DFT results

With DFT-r2SCAN, we obtain for a bromine substitutional on tellurium in TaMo3Se7Te (space group P3m1) (1 of 4 replaced) (remark: doubtful: it includes the strain energy of another functional's geometry) a ΔE_sub of 0.06 eV.
With DFT-r2SCAN, we obtain for a barium substitutional on yttrium in YGaAl6N8 (space group P-42m) (1 of 4 replaced) a ΔE_sub of 5.94 eV.
With OFR2, we obtain for a tungsten substitutional on titanium (14-fold site) in Ti3NbMn4 (space group Pmmm) (1 of 12 replaced) (remark: doubtful: it includes the strain energy of another functional's geometry) a ΔE_sub of -0.12 eV.
Calculations on Ti substituting for Nb in TaNbWCo9 (space group C2) (1 in 4) with DFT-r2SCAN yield a ΔE_sub of -0.58 eV.
Calculations on a manganese substitutional on iron in CaFeSbO5 (space group C2/c) (1 of 4 replaced) with DFT-PBEsol yield a ΔE_sub of -0.51 eV.
With MS0, we obtain for a germanium substitutional on antimony (site 4 of 6) in ordered In0.625Al0.375Sb (space group Amm2) (1 of 16 replaced) a ΔE_sub of 0.81 eV.
With DFT-HSE06, we obtain for a cadmium substitutional on zinc (site 2 of 3) in Ca2Pt3PdZn4 (space group P-4m2) (1 of 16 replaced) (remark: doubtful: it includes the strain energy of another functional's geometry) a ΔE_sub of 0.47 eV.
With r²SCAN+rVV10, we obtain for an antimony substitutional on mercury (next to 1 Se and 3 Te) in Cd4Hg2Se3Te3 (space group P3m1) (1 of 6 replaced) (remark: doubtful: it includes the strain energy of another functional's geometry) a ΔE_sub of 1.75 eV.
With DFT-PBEsol, we obtain for a germanium substitutional on gallium in AgGa2AsSe2 (space group I-4m2) (1 of 10 replaced) a ΔE_sub of 1.29 eV.
Calculations on Ti substituting for Nb in Ta5NbRh2 (space group P-4m2) (1 in 4) with TM (remark: doubtful: it includes the strain energy of another functional's geometry) yield a ΔE_sub of -0.29 eV.
With DFT-r2SCAN, we obtain for a zinc substitutional on gallium in ordered Ga0.5Al0.5Te (space group P-6m2) (1 of 8 replaced) (remark: doubtful: it includes the strain energy of another functional's geometry) a ΔE_sub of 0.46 eV.
Calculations on a tantalum substitutional on hafnium in Hf3Si (space group Pm-3n) (1 of 24 replaced) with BEEF-vdW (remark: doubtful: it includes the strain energy of another functional's geometry) yield a ΔE_sub of 0.13 eV.